Calculated properties

aqueous conversion of [Hf(CO3)(OH)2(H2O)3] (pentagonal bipyramidal, singlet, ligand bound by 2 O) to [Hf(HCO3)(OH)3(H2O)2] (octahedral, singlet, ligand bound by 1 O, protonated at O), balanced by liquid water; ligand, in any protonation state: carbonate | r²SCAN-D4/SMD//B3LYP-D4 with no outer waters (remark: not checked against measurements) | standard Gibbs energy change at 25 °C -2.1 kJ/mol